Simulation summary

1. rhombohedral Lu₆TeO₁₂ [R3̄]: r2SCAN meta-GGA (remark: doubtful) direction-averaged hole mass mh (harmonic mean) 2.151 m_e
2. delafossite ScCuO₂ [R3̄m], +1.5% biaxial strain in the (0001) plane: TPSS (remark: doubtful) direction-averaged hole mass mh (harmonic mean) 1.004 m_e
3. vacancy-ordered double perovskite cesium hexabromotellurate, +0.75% uniaxial strain along [001]: HSE06 hybrid DFT (remark: doubtful) direction-averaged hole mass mh (harmonic mean) 1.812 m_e
4. tetragonal Pb₄SSe₂Te [P4mm]: DFT-LDA (remark: doubtful: the gap is so narrow that the bands may be inverted) direction-averaged hole mass mh (harmonic mean) 0.189 m_e
5. tetragonal Li₂MgCdF₆ [P4/mmm]: r2SCAN+D3(BJ) (remark: doubtful) direction-averaged hole mass mh (harmonic mean) 0.841 m_e
6. Cd3HgSe4 [Pmm2]: mTASK direction-averaged hole mass mh (harmonic mean) 0.270 m_e
7. monoclinic Ga₆PAs₅ [C2], +1% uniaxial strain along [100]: GLLB-SC direction-averaged hole mass mh (harmonic mean) 0.130 m_e
8. tetragonal Tl₂NaSbO₄ [I4̄]: GAM direction-averaged hole mass mh (harmonic mean) 1.920 m_e
9. rhombohedral CdSiCl₆ [R3̄]: GGA-PBEsol (remark: doubtful) direction-averaged hole mass mh (harmonic mean) 1.695 m_e
10. orthorhombic Ca₂BiInS₅ [Cmc2₁], at 4 GPa: r2SCAN meta-GGA direction-averaged hole mass mh (harmonic mean) 0.630 m_e
11. Mg2V2O7 [P-1]: r2SCAN meta-GGA (remark: doubtful) direction-averaged hole mass mh (harmonic mean) 2.515 m_e
12. rhombohedral CsRb₂Au₃Sb₂ [R3̄m]: PBEsol+D3 (remark: doubtful) direction-averaged hole mass mh (harmonic mean) 0.428 m_e
13. triclinic C₂₄H₁₅BiF₆O₈S₈ [P1̄]: DFT-LDA direction-averaged hole mass mh (harmonic mean) 1.525 m_e
14. orthorhombic LaTaO₄ (lanthanum orthotantalate) [Pbca]: r2SCAN meta-GGA direction-averaged hole mass mh (harmonic mean) 0.914 m_e
15. monoclinic Si₃Ge₄ [C2/m], at 4 GPa: r2SCAN meta-GGA direction-averaged hole mass mh (harmonic mean) 0.159 m_e
16. monoclinic C₂H₁₀BN [P2₁/c]: rVV10 (remark: doubtful) direction-averaged hole mass mh (harmonic mean) 2.538 m_e
17. triclinic C₆H₁₄P₄O₄Te₂ [P1̄], +2.4% biaxial strain in the (001) plane, other dimensions held: rVV10 (remark: doubtful) direction-averaged hole mass mh (harmonic mean) 2.666 m_e
18. monoclinic Ca₃Bi₃As₂PS₃ [Cm]: GGA-PBEsol direction-averaged hole mass mh (harmonic mean) 0.407 m_e
19. tetragonal CSe₂ (carbon diselenide) [P4₂/mnm], at 0.5 GPa: TM (remark: doubtful) direction-averaged hole mass mh (harmonic mean) 0.857 m_e
20. orthorhombic SnO (stannous oxide) [Pmn2₁], +6.75% shear strain between [100] and [001]: r2SCAN+D3(BJ) direction-averaged hole mass mh (harmonic mean) 0.724 m_e, E_strain 7.737 meV/atom, shearing stress 1.914 GPa
21. monoclinic C₆H₅N₃OS [P2₁], at 6 GPa: rVV10 (remark: doubtful) direction-averaged hole mass mh (harmonic mean) 3.971 m_e
22. monoclinic GaNF [C2/m]: DFT-LDA direction-averaged hole mass mh (harmonic mean) 1.735 m_e
23. orthorhombic Ag₂GeS₃ [Cmc2₁], +2.4% biaxial strain in the (100) plane: DFT-LDA direction-averaged hole mass mh (harmonic mean) 1.078 m_e
24. orthorhombic KO (dipotassium peroxide) [Cmce]: GGA-PBEsol direction-averaged hole mass mh (harmonic mean) 3.760 m_e